Simulation summary

Ba$_4$Zr$_3$O$_{10}$ (I4/mmm) / LDA (VWN) / calculated direct gap E$_g$,dir 3.244 eV
half-Heusler ZrPdSn / SCAN0 / calculated direct gap E$_g$,dir 2.440 eV